Calculated properties

HSE06 + SOC run on MgTi2O2(PO4)2 (P21/c), holes in the valence band finished: Seebeck coefficient at 900 K (doping 1e+18 per cm³) = 822 μV/K, Seebeck coefficient at 900 K (doping 1e+19 per cm³) = 624 μV/K, Seebeck coefficient at 900 K (doping 1e+20 per cm³) = 425 μV/K, Seebeck coefficient at 900 K (doping 1e+21 per cm³) = 226 μV/K
r2SCAN + SOC run on Y2GeNbN5 (Cmc21), mobile electrons (remark: The undoped crystal's own electrons and holes change the coefficient by 10 μV/K or more up to 10¹⁸ per cm³ at 600 K and up to 10¹⁹ at 900 K, and the second set's often at heavier doping and lower temperature too. Those values hang on the gap, and on giving electrons and holes the same relaxation time. r2SCAN usually makes a gap too narrow. HSE06 gives these bands a gap of 1.09 eV) finished: Seebeck coefficient at 900 K (doping 1e+18 per cm³) = -245 μV/K, Seebeck coefficient at 900 K (doping 1e+19 per cm³) = -357 μV/K, Seebeck coefficient at 900 K (doping 1e+20 per cm³) = -201 μV/K, Seebeck coefficient at 900 K (doping 1e+21 per cm³) = -58 μV/K